Calculated properties

C substituting for Si at the (131) twin boundary in C54 TiSi2 (substituting for Si 0.7 Å from the boundary plane, one solute atom per 0.73 nm², with a the shortest axis and c the longest) was studied in DFT (r2SCAN) (remark: not checked against measurements; the solute relaxes over 1 Å off that site), where its segregation energy from a substitutional site in bulk TiSi2 (negative if bound) equals -1.52 eV.